Computed values

Q: What does HISS give for a neutral palladium-on-antimony antisite defect (9-fold site) in SrPd6Sb4 (P-6m2, hexagonal) (simulation box of 33 atoms)?
A: The density of states within about 0.4 eV of the Fermi level is 0.367 states/eV per atom.

Q: What does TM give for the (001) surface plane of USb (Fm-3m, cubic) (12.2 Å thick film)?
A: The magnetic moment is 1.34 μB/atom.

Q: What does r2SCAN meta-GGA give for ZnHgS2 (Pmc21)?
A: The density is 6.067 g/cm³, the mean distance to the nearest neighbour is 2.392 Å, the mean distance from Zn to its 4 nearest neighbours is 2.344 Å and the mean distance from Hg to its 4 nearest neighbours is 2.561 Å.

Q: What does r²SCAN+SOC give for S substituting for P (next to 2 Al and 2 In) in In4Al2N3P3 (Cm) (1 in 9)?
A: The density of states within about 0.4 eV of the Fermi level is 0.070 states/eV per atom.